{"formula": "GaIn2N5Sc2", "sg": "C2/m", "case": "(110) face, 12.1-Å-thick slab", "xc": "AM05", "VBM depth below vacuum [eV]": 3.92}
{"formula": "InPd2SiSr", "sg": "P4/nmm", "case": "(100) face, 6.5-Å-thick slab", "xc": "hybrid DFT (HSE06)", "E_vac − EF [eV]": 3.65}
{"formula": "monoclinic lanthanum monosilicate", "case": "Ba at the La position (BaLa) (7-fold site), 1 in every 8 substituted", "xc": "r2SCAN+D3(BJ)-ATM", "total magnetic moment per cell [μB]": 1, "largest local spin magnetic moment μ_spin [μB]": 0.690}
{"formula": "Mg14GaSn", "sg": "Amm2", "xc": "DFT (r2SCAN)", "density of states N(E) averaged over approximately EF ± 0.4 eV [states/eV per atom]": 0.358}
{"formula": "Al3RhRu2", "sg": "P4/mmm", "case": "Au at the Rh position (AuRh), 1 in every 4 substituted", "xc": "AM05", "remark": "doubtful: it includes the strain energy of another functional's geometry", "substitution energy [eV]": 1.00}
{"formula": "ordered In0.6Ga0.4Sb", "sg": "I-4m2", "case": "(100) face, 4.5-Å-thick slab", "xc": "DFT (PBEsol)", "CBM depth below vacuum [eV]": 4.05}
{"formula": "Co5NiRh2", "sg": "R3m", "case": "(11-20) face, 3.8-Å-thick slab", "xc": "DFT (PBEsol)", "E_vac − EF [eV]": 4.51}
{"formula": "CuMo2Ru", "sg": "P4mm", "case": "(110) face, 4.5-Å-thick slab", "xc": "HISS", "remark": "doubtful", "density of states N(E) averaged over approximately EF ± 0.2 eV [states/eV per atom]": 0.590}
{"formula": "BaCdBiF", "sg": "P4/nmm", "case": "(100) surface, 6.9 Å film", "xc": "hybrid DFT (HSE06)", "calculated electronic band gap [eV]": 0.61}
{"formula": "Sb3Ti5", "case": "slab model of the (101) surface, approximately 7 Å thick, with Hf on the outermost Ti sites", "xc": "DFT (r2SCAN)", "density of states N(E) averaged over approximately EF ± 0.2 eV [states/eV per atom]": 0.880}
{"formula": "Y3Ru3Ga8", "sg": "C2/m", "case": "neutral Ga-on-Ru antisite (6-fold site), 28-atom cell", "xc": "hybrid DFT (HSE06)", "density of states N(E) averaged over approximately EF ± 0.4 eV [states/eV per atom]": 0.385}
{"formula": "MgYPt2", "sg": "Fm-3m", "case": "neutral Y vacancy, 32-atom cell, from the pure elements", "xc": "DFT (PBEsol)", "E_form [eV]": 3.68}
{"formula": "AgSn2GeAs4", "sg": "I-42m", "case": "neutral Ag vacancy, 32-atom cell", "xc": "hybrid DFT (HSE06)", "density of states N(E) averaged over approximately EF ± 0.4 eV [states/eV per atom]": 0.278}
{"formula": "BaSr2Zn", "sg": "C2/m", "case": "neutral Zn vacancy defect (VZn), 32 atoms per supercell, pure elements as reference", "xc": "hybrid DFT (HSE06)", "remark": "doubtful: it includes the strain energy of another functional's geometry", "E_form [eV]": 0.72}
{"formula": "CdZn2STe2", "sg": "Imm2", "case": "(100) surface, 12.6 Å film", "xc": "HISS+SOC", "CBM depth below vacuum [eV]": 3.49}
{"formula": "HfN2Sc", "sg": "P4/mmm", "case": "(110) face, 9.0-Å-thick slab", "xc": "r2SCAN+D3(BJ)+SOC", "density of states N(E) averaged over approximately EF ± 0.2 eV [states/eV per atom]": 0.184}